Simulation summary

Q: What does a collision-limit estimate on CCSD(T)//PBE0-D3(BJ) give for the gas-phase reaction CoCp(CO)(NH3) → CoCp(CO) + NH3 (remark: not checked against measurements; a ground state's spin is unsure; a large T1 diagnostic)?
A: The common logarithm of an upper bound on the high-pressure-limit rate constant in s⁻¹ at 200 °C is 10.7, the common logarithm of an upper bound on the high-pressure-limit rate constant in s⁻¹ at 300 °C is 11.6 and the common logarithm of an upper bound on the high-pressure-limit rate constant in s⁻¹ at 400 °C is 12.3.

Task: estimate the rev-vdW-DF2 result for H2 adsorbed on Al-terminated RuAl(100) precovered with 7.4 Al per nm² (1.07 nm² cell) (remark: a stray imaginary mode, so a lower structure may lie near).
Answer: sum of net atomic Bader charges over the adsorbate -0.02 e, Δφ on adsorption -0.03 eV and harmonic ν_max of the adsorbate 4228 cm⁻¹

Task: estimate the r²SCAN result for vacancy-assisted Mo migration in TiN (space group Fm-3m, no. 225) (Ti-site species + V_Ti pair, chemical-potential range cut off by elemental precipitation or spontaneous vacancies, stability against other compounds not imposed) (remark: this method missed its lab check; diffusion in real samples may be far faster).
Answer: diffusion activation energy at the equilibrium vacancy concentration under Ti-rich conditions 6.31 eV and diffusion activation energy at the equilibrium vacancy concentration under N-rich conditions 4.09 eV

Task: estimate the r²SCAN result for an In atom (bonded to 6 O; 2.83 Å from the defect) at interstitial H (charge +1; as a hydroxyl; nearest metals Zn at 2.5 Å, In at 2.6 Å, Zn at 2.6 Å, In at 2.8 Å and In at 3.0 Å) in amorphous InGaZnO4 with a low mass density of 4.75 g cm⁻³ (remark: not checked against measurements; a learned potential made the glass; without the cell's charged background, about 0.2 eV higher per unit of positive charge; with the core hole its sign may differ).
Answer: ΔEB(In 1s, initial state) with respect to the pristine-film In average 0.89 eV and initial-state ΔBE(In 1s) vs. the same atom without the defect 0.51 eV

Task: estimate the HSE06 on r2SCAN geometries result for an O atom (bonded to 1 In and 3 Zn; 2.57 Å from the defect) at an O vacancy (charge 0; the missing O was bonded to 2 In and 2 Zn; nearest metals In at 1.4 Å, Zn at 2.2 Å, Zn at 2.6 Å, Zn at 2.6 Å and In at 2.7 Å) in amorphous mixed oxide of indium, gallium and zinc in the atomic proportions 5:1:6 (remark: such values missed their lab check; a learned potential made the glass).
Answer: nuclear quadrupole coupling constant C_Q of ¹⁷O -1.61 MHz

Q: What does r2SCAN with semicore states give for an O atom (bonded to 1 In and 3 Zn at 2.04 to 2.12 Å) in amorphous mixed oxide of indium, gallium and zinc in the atomic proportions 5:1:3 (no defects, quench #3) (remark: such values missed their lab check; a learned potential made the glass)?
A: The nuclear quadrupole coupling constant C_Q of ¹⁷O is 2.16 MHz.

Q: What does rev-vdW-DF2 give for one Cu atom on free-standing pristine monolayer 1H-TaS2 (where it lands)?
A: The Cu Bader charge is 0.52 e, the μ_Cu (Hirshfeld) is 0.00 μB, the M_tot is 0 μB, the shortest Cu-S distance is 2.25 Å and the shortest Cu-Ta distance is 2.72 Å.

Q: What does r²SCAN give for Sn replacing Si (Sn_Si) in sinoite (Si2N2O) (total magnetic moment 0 μB for q = 0 and 1 μB for q = -1) (remark: one charge is never the lowest (negative U))?
A: The ΔQ (0/-1) is 4.59 amu^½ Å and the maximum atomic displacement between charge states 0 and -1 is 0.59 Å.

Task: estimate the LAK + a wind-force scattering model result for the hop of a single Rh impurity into an adjacent Au vacancy in Au (space group Fm-3m, no. 225) (jump distance 2.92 Å, fractional displacement (0, 0.5, 0.5)) (remark: the same calculation in r2SCAN missed its lab check; may depend on the cell's size).
Answer: K (= Z*w·ρ, j ∥ jump direction, negative along the electron flow) -259 micro-ohm cm

Task: estimate the LAK on r2SCAN geometries result for a Ga atom (neighbours O at 1.81, 1.83 and 1.85 Å; H at 1.64 Å; nearest metal Ga at 2.99 Å; 1.63 Å from the defect) at an O vacancy holding one H (charge +1; as H on metal; the missing O was bonded to 2 In and 1 Ga; nearest metals Ga at 1.6 Å, In at 2.1 Å, In at 2.9 Å, In at 3.1 Å and Ga at 3.2 Å) in amorphous mixed oxide of indium, gallium and zinc in the atomic proportions 4:2:3 (remark: such values missed their lab check; a learned potential made the glass).
Answer: ⁷¹Ga QCC (C_Q) 12.3 MHz and ηQ 0.29

Q: What does r2SCAN+rVV10 give for W ad-cluster of 5 atoms on Pt(111) (unreacted with the surface) (remark: this method missed its lab check; rests on an intact structure that is metastable against reacting with the surface; the program warned about an electronic state)?
A: The energy of the heaped or upright form less the flat-lying form is 0.33 eV.

Q: What does DLPNO-CCSD(T)/CBS//B3LYP-D4 plus ωB97M-V/SMD solvation give for the cleavage of the Si–O bond by H2O2 (O–O bond retained) in water for the Si(OSiH3)(OH)2-OSiH3 cluster model of SiO2 (3 additional explicit water molecules, 1 M etchant, associative mechanism) (remark: this method missed its lab check)?
A: The complexation free energy at 25 °C (reactant complex minus separated reactants) is 25.0 kJ mol⁻¹, the G_rel of the Si–O bond-forming, H-transfer transition state TS1 (25 °C, zero at separated reactants) is 84.7 kJ mol⁻¹, the Gibbs free energy of the first intermediate (adduct) relative to the separated reactants at 25 °C is 81.4 kJ mol⁻¹, the free energy of the hydrogen-transfer transition state TS2 with respect to the isolated reactants at 25 °C is 92.3 kJ mol⁻¹, the ΔG(separated reactants → adduct Int2) at 25 °C is 86.5 kJ mol⁻¹ and the G(TS3, Si-O breaking) − ΣG(isolated reactants) at 25 °C is 90.6 kJ mol⁻¹.

Q: What does r²SCAN give for Mg on Si's site next to Si on N's site in β-Si3N4 (space group P63/m) (charge +3, C1 but nearly Cs symmetry, atom: the defect's Si, with 4 N as neighbours) (remark: may depend on the cell's size and k-points)?
A: The Einstein frequency along the stiffest axis (all other atoms fixed) is 705 cm⁻¹, the ν̃_E (intermediate-stiffness axis, all other atoms fixed) is 590 cm⁻¹ and the ν̃_E (softest axis, all other atoms fixed) is 438 cm⁻¹.

Task: estimate the RPBE//rev-vdW-DF2 result for the decomposition of surface-bound CFO to surface-bound CO and fluorine adatom on Ir(211) (remark: the saddle is mainly another motion than the bond's breaking).
Answer: forward activation barrier from the adsorbed reactant 0.43 eV

Task: estimate the ωB97X-D3(BJ) result for gaseous Si(NH2)(NMe2)⁺ (doublet, cation of: amido(dimethylamido)silicon).
Answer: q_Hirshfeld(Si) 0.66 e, sum of Hirshfeld atomic charges in the amido ligand 0.10 e, NMe₂ fragment Hirshfeld charge 0.24 e, Hirshfeld spin population ρ_spin(Si) 0.75, Hirshfeld-integrated spin density on the amide (NH2) ligand 0.11 and NMe2 Hirshfeld spin population 0.14

Task: estimate the B2GP-PLYP-D3(BJ)//ωB97X-D3(BJ) result for electron attachment to an isolated SnH2(CF3) molecule with dissociation into neutral SnH2 and the CF3⁻ anion (remark: not checked against measurements).
Answer: thermodynamic threshold energy at 0 K -0.06 eV

Task: estimate the transition-state theory on ωB97M-V//r2SCAN+rVV10 result for acetylacetone (enol) adsorbed on amorphous MoO3 with an OH density of 4.1 nm⁻², as a model of native Mo oxide (slab cell with a surface area of 1.46 nm²) (remark: not checked against measurements; a structure isn't fully relaxed; one patch of a glass that a learned potential made).
Answer: activation energy of non-dissociative desorption at 250 °C (Arrhenius) 0.87 eV, log10 of the first-order rate constant for molecular desorption in s⁻¹ at 150 °C 8.1, log10 of the first-order rate constant for molecular desorption in s⁻¹ at 250 °C 10.1, log10 of the first-order rate constant for molecular desorption in s⁻¹ at 350 °C 11.4 and log10 of the first-order rate constant for molecular desorption in s⁻¹ at 450 °C 12.4

Task: estimate the r2SCAN-D4//ωB97X-D3(BJ) result for gaseous Pt(MeCp)Me (name: methyl(methylcyclopentadienyl)platinum) (remark: not checked against measurements; lacks the spin-orbit correction).
Answer: anion VDE (rearranged anion structure) 2.15 eV

Task: estimate the r2SCAN-D4//ωB97X-D3(BJ) result for the gas-phase dissociative ionization e⁻ + InMe2(O2CH) → InMe(O2CH) + CH3⁺ + 2 e⁻ (remark: not checked against measurements).
Answer: thermodynamic threshold energy at 0 K 12.64 eV

Q: What does harmonic transition-state theory on optB88-vdW//rev-vdW-DF2 give for splitting of surface-bound NiO(acac) into NiO* and acac* at Ni(111) (acac: acetylacetonate) (remark: the same calculation in rev-vdW-DF2 missed its lab check on barriers; the saddle has no imaginary mode on a rigid slab; DFT didn't follow the whole path)?
A: The log₁₀ of the forward rate constant kf (s⁻¹) at 200 °C is 3.3, the log₁₀ of the forward rate constant kf (s⁻¹) at 300 °C is 4.9, the log₁₀ of the forward rate constant kf (s⁻¹) at 400 °C is 6.0 and the lg(k_rev/s⁻¹) at 300 °C, site-normalised, unit coverages is 11.3.

Task: estimate the B2GP-PLYP-D3(BJ)//ωB97X-D3(BJ) result for the electron-impact fragmentation of SiH(NH2)2 gas into the positive ion SiH(NH2)⁺ and the negative ion NH2⁻ (remark: not checked against measurements).
Answer: thermodynamic threshold energy at 0 K 10.50 eV

Q: What does HSE06 give for C replacing S (C_S) in hexagonal CdS?
A: The C–S nearest-neighbour bond length for charge +3 is 1.58 Å, the magnitude of the C displacement from its lattice site for defect charge +3 is 1.43 Å, the C–S nearest-neighbour bond length for charge +2 is 1.67 Å, the magnitude of the C displacement from its lattice site for defect charge +2 is 2.42 Å, the C–Cd nearest-neighbour bond length for charge 0 is 2.25 Å and the magnitude of the C displacement from its lattice site for defect charge 0 is 0.06 Å.

Task: estimate the r2SCAN with HSE06 band edges result for Gd replacing Hf (Gd_Hf) in monoclinic HfO2 (space group P21/c, no. 14) (using elemental reference phases for the atomic chemical potentials) (remark: the guest's 4f shell is frozen; not checked against measurements).
Answer: formation energy with the Fermi level at midgap 1.32 eV and lowest-formation-energy charge state at midgap -1 e

Task: estimate the r2SCAN+rVV10 result for the band of the symmetric Hf-C stretch of CH bonded to two C and Hf (mixed with the skeletal bend at N bonded to two C and Hf; skeletal bend at HfH bonded to five C, N and O; 2 modes per cell) at the reacting site after the step O-Hf(C5H5)(NMe2)2* → O-HfH(C5H5)(NMe2)* + MeN=CH2 (earlier: HfCp(NMe2)3 binds at O-H and loses NMe2 as HNMe2) on α-cristobalite SiO2(101) with a single-silanol density of 4.9 nm⁻² (A_cell = 1.6 nm²) (remark: such values missed their lab check in r2SCAN+rVV10; the product may have lower forms; less sure, as it couples to atoms that were held).
Answer: harmonic vibrational frequency of the band's lowest mode 302 cm⁻¹ and harmonic vibrational frequency of the band's highest mode 312 cm⁻¹